Simulation summary

We ran rev-vdW-DF2//r2SCAN+rVV10 on the reaction O-Fe(acac)2* + H2O → O-Fe(OH)(acac)* + Hacac (co-reactant's ligand exchange; following O-H* + Fe(acac)3 → O-Fe(acac)2* + Hacac; the grafted Fe is bonded to one O of the surface) on α-cristobalite SiO2(101) with 4.9 single silanols per nm² (1.63 nm² cell) (remark: not checked against measurements) and found that its adsorption energy before reaction (negative if bound) is -0.77 eV, its reaction energy (from the separated reactants to the separated products) is 0.62 eV, its reaction energy (from the separated reactants to the adsorbed products, before desorption) is 0.08 eV and its desorption energy of the gaseous product is 0.54 eV.
We ran HSE06-D3(BJ)//r2SCAN+rVV10 on the etch step Cl2(g) → Cl (on the site's neighbour Si) + Cl (on the site's own Si), with the surface's Si-Si parted (the first reaction of Cl2 near the Si-Si back bond of (*Si)(*SiH)2SiH) on Si(110) with a monolayer of H (one on each outermost Si atom) (A_cell = 1.25 nm²) (remark: not checked against measurements) and found that its adsorption energy before reaction (negative if bound) is -0.22 eV and its reaction energy (from the separated reactants to the product) is -2.62 eV.
When the reaction O-H* + ZrCl4 → O-ZrCl3* + HCl (first ligand exchange) on hydroxylated wurtzite ZnO(0001), with 5.6 bridging OH per nm² (1.08 nm² cell) is calculated with HSE06-D3(BJ)//r2SCAN+rVV10 (remark: not checked against measurements; a more strongly bound state lies off this path; the polar slab has an unscreened field), the adsorption energy before reaction (negative if bound) is -3.87 eV.
We ran r2SCAN+rVV10 on the etch step (*Ge)3GeH + NF2(g) → (*Ge)3Ge• + NHF2(g) (NF2• taking H) on Ge(111) with a monolayer of H (one on each outermost Ge atom) (A_cell = 1.25 nm²) (remark: not checked against measurements) and found that its adsorption energy before reaction (negative if bound) is -0.12 eV, its reaction energy (from the separated reactants to the separated products) is -0.07 eV, its reaction energy (from the separated reactants to the adsorbed products, before desorption) is -0.32 eV and its desorption energy of the gaseous product is 0.25 eV.
We ran HSE06-D3(BJ)//r2SCAN+rVV10 on the reaction AlMe3 → AlMe2* + Me* (dissociative adsorption) on bare GaN(10-10) (A_cell = 0.99 nm²) (remark: not checked against measurements) and found that its adsorption energy before reaction (negative if bound) is -2.29 eV, its reaction energy (from the separated reactants to the product) is -3.06 eV and its reaction energy (from the separated reactants to the product, at the best site found) is -3.31 eV.
When the reaction O-InMe2* + OH → O-InMe(OH)* + Me (ligand's substitution by a radical; following O-H* + InMe3 → O-InMe2* + CH4; the grafted In is bonded to one O and one OH of the surface) on hydroxylated bixbyite In2O3(111), with 3.4 bridging OH per nm² (1.78 nm² cell) is calculated with RPBE//r2SCAN+rVV10 (remark: not checked against measurements; the surface has already gained unpaired spins), the adsorption energy before reaction (negative if bound) is -1.10 eV.
We ran RPBE//r2SCAN+rVV10 on the etch step (*N)(*O)2Si(NH2) + HCl(g) → (*O)2SiCl(NH2) + *NH (HCl breaking the Si-N back bond) on amorphous Si2N2O with 1.7 NH2, 3.4 OH and 3.4 NH per nm² (at the Si that starts bonded to O at 1.63, O at 1.64, N at 1.71 and N at 1.72 Å, whose 1.72 Å bond breaks, 1.18 nm² cell) (remark: not checked against measurements; a proton is already shared or passed in the adsorbed state; one patch of a glass that a learned potential made; one site of one small amorphous model; the surface is metastable, as it has a lower form) and found that its adsorption energy before reaction (negative if bound) is -0.32 eV.
We ran rev-vdW-DF2//r2SCAN+rVV10 on the ligand transfer Cl* + Ga(CH3)3 → CH3* + GaCl(CH3)2, which hands CH3 to a top Cu atom (originally bonded to 3 Cl) on (110) CuCl (1.60 nm² slab cell) (remark: not checked against measurements; the whole slab distorted, so it may not be the real surface) and found that its adsorption energy before reaction (negative if bound) is -0.46 eV and its reaction energy (from the separated reactants to the separated products, in the surface's lowest form found) is 0.09 eV.
We ran rev-vdW-DF2//r2SCAN+rVV10 on the reaction O-GaMe2* + H2O → O-GaMe(OH)* + CH4 (co-reactant's ligand exchange; following O-H* + GaMe3 → O-GaMe2* + CH4; the grafted Ga is bonded to one O and one OH of the surface) on hydroxylated monoclinic HfO2(-111), with 2.3 terminal OH and 2.3 bridging OH per nm² (1.31 nm² cell) (remark: not checked against measurements) and found that its adsorption energy before reaction (negative if bound) is -1.27 eV, its reaction energy (from the separated reactants to the separated products) is -1.63 eV, its reaction energy (from the separated reactants to the adsorbed products, before desorption) is -1.85 eV and its desorption energy of the gaseous product is 0.22 eV.
When the ligand transfer F* + B(NMe2)3 → NMe2* + BF(NMe2)2, which hands NMe2 to a top Li atom (originally bonded to 5 F) on (100) LiF (1.18 nm² slab cell) is calculated with RPBE//r2SCAN+rVV10 (remark: not checked against measurements), the adsorption energy before reaction (negative if bound) is 0.40 eV and the reaction energy (from the separated reactants to the separated products, in the surface's lowest form found) is 2.27 eV.
We ran rev-vdW-DF2//r2SCAN+rVV10 on the reaction CCl4(g) → CCl3* + Cl* (dissociative adsorption; CCl3 goes to the As atom and Cl to the Ga atom) at two top atoms that face each other across a trough (bare Ga and bare As) on clean GaAs (110) facet (in-plane supercell area 1.35 nm²) (remark: not checked against measurements) and found that its adsorption energy before reaction (negative if bound) is -0.38 eV and its reaction energy (from the separated reactants to the product) is -1.29 eV.
We ran ωB97M-V//r2SCAN+rVV10 on the etch step *NH + HF(g) → F (on 1 Al) + *NH-H (HF splitting its H-F bond) on AlN(10-10) with OH singly bound to each top Al and H singly bound to each top N (0.93 nm² slab cell) (remark: not checked against measurements; the surface is metastable, as it has a lower form) and found that its adsorption energy before reaction (negative if bound) is -0.68 eV and its reaction energy (from the separated reactants to the product) is 0.98 eV.
We ran r2SCAN+rVV10 on the etch step (*N)SnF3 + HF(g) → *NH + SnF4(g) (HF breaking the last Sn-N back bond; once the site has reacted with 2 HF; Sn in place of the reacting Si atom; the site also has a dative bond to *NH; the site also has a dative bond to *NH2) on β-Si3N4(0001) with 6.0 NH2 and 6.0 NH per nm² (1.50 nm² cell) (remark: not checked against measurements) and found that its adsorption energy before reaction (negative if bound) is -0.91 eV.
We ran r2SCAN+rVV10 on the ligand transfer F* + HCOOH → HCOO* + HF, which hands HCOO to a top Zn atom (originally bonded to 5 F) on (110) ZnF2 (1.65 nm² slab cell) (remark: not checked against measurements) and found that its adsorption energy before reaction (negative if bound) is -1.45 eV, its reaction energy (from the separated reactants to the adsorbed products, before desorption) is -0.92 eV and its reaction energy (from the separated reactants to the separated products, in the surface's lowest form found) is -0.61 eV.
We ran HSE06-D3(BJ)//r2SCAN+rVV10 on the reaction SiH4(g) + H* → SiH3* + H2(g) (exchange with a surface group; the molecule's H atom bonds to the surface group's H atom, and the rest of the molecule stays on the surface) at a surface N atom on H-precovered InN(000-1) (three-quarters of the surface atoms H-terminated, A = 1.30 nm² per cell) (remark: not checked against measurements) and found that its adsorption energy before reaction (negative if bound) is -0.85 eV, its reaction energy (from the separated reactants to the separated products) is -0.43 eV, its reaction energy (from the separated reactants to the adsorbed products, before desorption) is -0.56 eV and its desorption energy of the gaseous product is 0.13 eV.
When the reaction O-GaEt2* + O3 → O-GaEt(CH2CH2-OOOH)* (oxidant's insertion; following O-H* + GaEt3 → O-GaEt2* + C2H6; the grafted Ga is bonded to one O and one OH of the surface) on hydroxylated β-Ga2O3(010), with 5.8 terminal OH and 5.8 bridging OH per nm² (1.37 nm² cell) is calculated with rev-vdW-DF2//r2SCAN+rVV10 (remark: not checked against measurements; an electron probably moves on adsorption; the surface has already gained unpaired spins), the adsorption energy before reaction (negative if bound) is -0.94 eV.
When the etch step (*C)3Si• + CHF3(g) → (*C)3SiF + CHF2(g) (the dangling bond taking F from CHF3) on H-terminated 4H-SiC(0001) (one H per surface Si atom) (A_cell = 0.98 nm²) is calculated with r2SCAN+rVV10 (remark: not checked against measurements; on the hexagonally stacked one of this polytype's two terraces), the adsorption energy before reaction (negative if bound) is -0.14 eV, the reaction energy (from the separated reactants to the separated products) is -1.20 eV, the reaction energy (from the separated reactants to the adsorbed products, before desorption) is -1.35 eV and the desorption energy of the gaseous product is 0.15 eV.
When the reaction N2H4 → NH2* + NH2* (dissociative adsorption) on uncovered Pd(111) surface (in-plane supercell area 1.05 nm²) is calculated with r2SCAN+rVV10 (remark: not checked against measurements; r2SCAN+rVV10's magnetism here may be an artefact), the adsorption energy before reaction (negative if bound) is -1.31 eV and the reaction energy (from the separated reactants to the product) is -2.12 eV.
When the ligand transfer F* + Al(CH3)3 → CH3* + AlF(CH3)2, which hands CH3 to a top Al atom (originally bonded to 2 O and 2 F; already with 1 CH3 in place of as many F) on fluorinated α-Al2O3(0001), with 10.2 F per nm² (1.37 nm² cell) is calculated with ωB97M-V//r2SCAN+rVV10 (remark: not checked against measurements; the starting surface has a lower form), the adsorption energy before reaction (negative if bound) is -1.35 eV.
When the etch step (*Ge)(*Si)(*SiH)GeH + HF(g) → (*Ge)(*SiH)GeHF + *SiH (HF breaking the Ge-Si back bond) on Si0.5Ge0.5(100)-(2×1), with one H on each dimer atom (at the Ge that starts bonded to H at 1.54, Si at 2.40, Si at 2.46 and Ge at 2.44 Å, whose 2.40 Å bond breaks, 1.22 nm² cell) is calculated with rev-vdW-DF2//r2SCAN+rVV10 (remark: not checked against measurements; one random arrangement of the alloy), the adsorption energy before reaction (negative if bound) is -0.20 eV and the reaction energy (from the separated reactants to the product) is 0.24 eV.
When the reaction AlHMe2 → AlMe2* + H* (dissociative adsorption) on uncovered W(110) surface (in-plane supercell area 1.13 nm²) is calculated with r2SCAN+rVV10 (remark: not checked against measurements), the adsorption energy before reaction (negative if bound) is -3.10 eV, the reaction energy (from the separated reactants to the product) is -3.19 eV and the reaction energy (from the separated reactants to the product, at the best site found) is -3.26 eV.
We ran HSE06-D3(BJ)//r2SCAN+rVV10 on the ligand transfer F* + SnCl4 → Cl* + SnFCl3, which hands Cl to a top In atom (originally bonded to 6 F) on (01-12) InF3 (1.17 nm² slab cell) (remark: not checked against measurements) and found that its adsorption energy before reaction (negative if bound) is -1.33 eV, its reaction energy (from the separated reactants to the separated products) is -0.01 eV, its reaction energy (from the separated reactants to the adsorbed products, before desorption) is -0.55 eV and its desorption energy of the gaseous product is 0.54 eV.
We ran rev-vdW-DF2//r2SCAN+rVV10 on the reaction NH3(g) + CH3* → NH2* + CH4(g) (exchange with a surface group; the molecule's H atom bonds to the surface group's C atom, and the rest of the molecule stays on the surface) at a surface In atom next to N on otherwise bare GaN(10-10) (H on an adjacent N, 1.32 nm² surface cell) (remark: not checked against measurements) and found that its adsorption energy before reaction (negative if bound) is -1.47 eV, its reaction energy (from the separated reactants to the separated products) is -0.67 eV, its reaction energy (from the separated reactants to the adsorbed products, before desorption) is -0.86 eV and its desorption energy of the gaseous product is 0.20 eV.
We ran r2SCAN+rVV10 on the ligand transfer F* + SnCl4 → Cl* + SnFCl3, which hands Cl to the added Al atom (originally bonded to 5 F) on alpha-AlF3 (01-12) slab with one surplus AlF3 formula unit on the surface (1.92 nm² slab cell) (remark: not checked against measurements) and found that its adsorption energy before reaction (negative if bound) is -1.53 eV, its reaction energy (from the separated reactants to the separated products) is 0.64 eV, its reaction energy (from the separated reactants to the adsorbed products, before desorption) is -1.41 eV and its desorption energy of the gaseous product is 2.04 eV.